Computed values

NHNH_ad → 2 NH_ad on N/Ti-terminated TiN(100) by RPBE//rev-vdW-DF2 -> activation energy from the adsorbed reactant 1.49 eV, Ea,app (from the gas-phase reactant) 0.17 eV
acac ligand loss from adsorbed Ir(acac)(CO)2 to give Ir(CO)2* and acac* on Ir(211), acac: acetylacetonate by r²SCAN+rVV10//rev-vdW-DF2 (remark: the same calculation in rev-vdW-DF2 missed its lab check; the barrier may be too low, as DFT didn't follow the whole path) -> activation energy from the adsorbed reactant 0.10 eV, Ea,app (from the gas-phase reactant) -4.99 eV
reaction Si2* → 2 Si* on Si-terminated Mo3Si(110) by r²SCAN+rVV10//rev-vdW-DF2 (remark: the same calculation in rev-vdW-DF2 missed its lab check) -> activation energy from the adsorbed reactant 0.52 eV
reaction Mo(EtCp)* → Mo* + (EtCp)* on Mo(110) by RPBE//rev-vdW-DF2 -> activation energy from the adsorbed reactant 0.04 eV
the reaction Co(tmeda)Cl2* → CoCl2* + tmeda* on Co(0001), tmeda: tetramethylethylenediamine by rev-vdW-DF2 (remark: this method missed its lab check; a bond is so stretched that an adsorbate may be little more than its pieces; a lower path, on which other bonds change too, may exist; the barrier may be far too high, as the path may not begin at the reactant's lowest pose; it probably has a faster way to split; only an estimate, as no saddle converged) -> activation energy from the adsorbed reactant 1.74 eV
isomerization of cyclic C5* to CCCCC* over Rh(211), ring-C5: a ring of bare carbon atoms by optB88-vdW//rev-vdW-DF2 (remark: the same calculation in rev-vdW-DF2 missed its lab check; the surface itself rearranges) -> activation energy from the adsorbed reactant 0.60 eV
reaction star-C4* → CCC* + C* on Si-terminated tetragonal MoSi2(112), star-C4: three bare carbon atoms around a fourth by rev-vdW-DF2 (remark: this method missed its lab check; the surface itself rearranges) -> activation energy from the adsorbed reactant 0.96 eV
decomposition of SiCl4* into SiCl3* and Cl* over Si/Ti-terminated TiSi2(131) in the C54 phase (lattice constants ordered a < b < c) by RPBE//rev-vdW-DF2 (remark: the reactant is unbound in this method, so this means little) -> activation energy from the adsorbed reactant 0.20 eV
reaction Ru(acac)3* → Ru(CH3C(O)CC(CH3)O)(acac)2* + H* on Al-terminated RuAl(100) precovered with 1.2 acac per nm², 1.61 nm² cell, acac: acetylacetonate by r²SCAN+rVV10//rev-vdW-DF2 (remark: the same calculation in rev-vdW-DF2 missed its lab check on clean surfaces' barriers; the barrier may be too high, as the path starts above the reactants' lowest state) -> activation energy from the adsorbed reactant 2.36 eV, change in apparent activation energy relative to the clean surface, both measured from the gas phase -0.28 eV
Mo(H2O)(NH)_ads → Mo(NH)_ads + H2O_ads on Mo2N(001) (β phase, Mo/N surface termination) by RPBE//rev-vdW-DF2 -> activation energy from the adsorbed reactant 0.52 eV
reaction AlH(N(CH3)2)2* → AlH(N(CH3)2)* + N(CH3)2* on Al-terminated γ-TiAl(110) by RPBE//rev-vdW-DF2 -> activation energy from the adsorbed reactant 0.93 eV, Ea,app (from the gas-phase reactant) -0.70 eV
CH3C(C)O(a) → CH3CC(a) + O(a) on the (110) face of CsCl-prototype RuSi terminated by both Ru and Si by RPBE//rev-vdW-DF2 (remark: the barrier may be far too high, as the path may not begin at the reactant's lowest pose) -> activation energy from the adsorbed reactant 0.90 eV